Simulation summary

single HF molecule on ideal (defect-free) free-standing 2D InSe monolayer, at the transition state for passing through by r2SCAN+rVV10 (remark: bonds of the sheet break open; the molecule splits and forms again on the way) => widening of the opening (mean in-plane move of the nearest Se atoms away from the guest) 1.05 Å, widening of the opening (mean in-plane move of the nearest In atoms away from the guest) 0.38 Å, largest displacement of an atom of the sheet 1.32 Å, deformation energy of the sheet 2.08 eV, net spin moment 0.00 μB